According to DFT-HSE06, TbCuOS (space group No. 129) (remark: 4f levels left out) has a theoretical band gap of 2.73 eV. According to r2SCAN+U, WP2O7 (space group No. 205) has a theoretical band gap of 1.79 eV. According to DFT-r2SCAN, a (1 0 0) slab of titanium indium oxide (Ti3InO) (space group No. 221) (remark: on the Ti2O side of (100), with the saddle 0.25 eV below the gas) has a barrier to splitting gaseous H2 in r2SCAN of 0 eV. At the DFT-r2SCAN level, the (001) surface of MgHgTe2 (space group I-42d) shows a surface energy of 0.31 J/m². According to the study of a defect (r2SCAN+rVV10, along one configuration coordinate), As on Se's site in Mg2HgSe3 (space group Cc) has a defect's Huang-Rhys factor of 14.9 and a room-temperature width of the acceptor's emission band of 0.35 eV. At the DFT-r2SCAN level, copper vanadium oxide (CuV5O12) (space group No. 5) shows a formation energy of -2.37 eV per atom. At the HSE06, as a correction to r2SCAN+rVV10 level, the (001) surface of Dy2Te4SO14 (space group P-1) (remark: 4f levels left out) shows an ionisation energy by HSE06 of 8.25 eV and an electron affinity by HSE06 of 3.35 eV. According to r2SCAN+rVV10, a (0 1 1) slab of RbEuAsSe3 (space group No. 14) has a surface energy of 0.40 J/m². At the DFT-r2SCAN level, the (010) surface of LiInS2 (space group Pna21) shows an ionization energy of 6.46 eV. According to DFT-r2SCAN, a (10-10) slab of V2AlC MAX phase has a surface energy of 2.31 J/m². According to DFT-r2SCAN, lithium vanadium oxide (Li2V6O13) (space group No. 12) has a magnetic moment of 0.29 μB per atom. According to DFT-HSE06, Al2SiS (space group I-42d) has a theoretical band gap of 1.75 eV.